Within PET-OMat-S (machine-learned potential), θ-CuGa2 (biaxially strained by +1.5% in the (001) plane) is found to have a minimum optical phonon frequency ω_min at the Γ point (imaginary modes negative) of 54.88 cm-1.
Within GGA-PBEsol, t-hafnium(IV) oxide (-3.6% biaxial strain parallel to (100), zero out-of-plane strain) is found to have a minimum optical phonon frequency ω_min at the Γ point (imaginary modes negative) of 116.7 cm-1.